1. InAlSe$_2$ (indium aluminum selenide) [Cm, #8]: r²SCAN+rVV10 E above hull 66 meV/atom, E$_{coh}$ 3.72 eV atom⁻¹, density ρ 4.70 g/cm³
2. Cs$_2$PbTa$_6$Cl$_{18}$ (cesium lead tantalum chloride) [R-3, #148]: DFT (r2SCAN) m$_h$* (ab plane) 16 m0, hole effective mass along the c axis 5.2 m0
3. intermetallic Nb$_6$VCu [I4/mmm, #139]: DFT (r2SCAN) (remark: metallic, and in good metals electrons carry most of the heat) bulk-to-shear modulus ratio 4.17, compressional wave velocity 5.19 km s⁻¹, speed of sound (transverse waves) 2.21 km s⁻¹, average sound velocity 2.50 km s⁻¹, Debye temperature (Θ$_D$) 290 K, lower limit of lattice thermal conductivity 0.81 W/m-K
4. Na8Sb2Po [Immm]: r²SCAN+rVV10 n-type DOS effective mass 0.12 m0, conduction band effective density of states N$_c$ at room temperature 9.8e+17 cm⁻³, energy separation between the two lowest conduction bands 1.51 eV, hole effective mass m$_h$* 0.69 m0, density of states effective mass of holes 1.4 m0, effective density of states for holes at room temperature 4e+19 cm⁻³